How well do first-principles methods describe Na2Ga2SiS6 (Fdd2)?

Band gap
- expt.: 3.93 eV (orthorhombic)
- calculated, hybrid DFT (HSE06): 4.02 eV
- calculated, DFT (r2SCAN): 3.40 eV
- calculated, r2SCAN+rVV10: 3.86 eV

Density
- expt.: 2.662 g/cm³ (orthorhombic, calculated from X-ray cell)
- calculated, r2SCAN+rVV10: 2.73 g/cm³
- calculated, DFT (r2SCAN): 2.64 g/cm³